Simulation summary

Within r²SCAN, a (0001)-oriented Nb<sub>2</sub>RhAl<sub>3</sub> surface in P6<sub>3</sub>/mmc, #194 (terminated by a half-occupied layer of Al over Nb) is found to have a mean tensile surface stress (τ<sub>11</sub> + τ<sub>22</sub>)/2 of 2.6 N/m.

a (100)-oriented Cu<sub>3</sub>AsSe<sub>2</sub>S<sub>2</sub> surface in C2, #5 (terminated by a half-occupied layer of Cu over SeS) was studied in r²SCAN, where its mean tensile surface stress (τ<sub>11</sub> + τ<sub>22</sub>)/2 equals 0.1 N/m.